According to PBEsol, Nb2MoPt [Immm] has a unit-cell parameter a of 4.517 Å, a cell parameter along the b axis of 4.519 Å, a lattice parameter c of 6.410 Å, a volumetric mass density of 12.10 g/cc, a mean nearest-neighbor separation of 2.769 Å and a mean nearest-neighbour (NN) distance of molybdenum for a coordination number of 8 of 2.770 Å.